| Crystal | Symmetry | System | Method | Remark | Result |
|---|---|---|---|---|---|
| trigonal Pb5SnSe3Te3 | No. 156 | - | DFT-HSE06 | without LO-TO splitting | highest zone-center phonon 144 cm-1 |
| rhombohedral CaInSeS | No. 160 | on the lattice of CaYSeS | PET-MAD-S 1.6 (machine-learned potential) | without LO-TO splitting | highest zone-center phonon 245 cm-1 |
| orthorhombic ZnGaAsO | No. 29 | - | SevenNet-l3i5 (machine-learned potential) | without LO-TO splitting | highest zone-center phonon 401 cm-1 |
| orthorhombic Pb4GeSn3 | No. 38 | -2.4% biaxial strain in the (010) plane, other dimensions held | DFT (LDA) | - | density of states within about 0.2 eV of the Fermi level 0.148 states/eV per atom; energy relative to the unstrained cell 12.55 meV/atom; mean in-plane stress, positive in tension -2.454 GPa |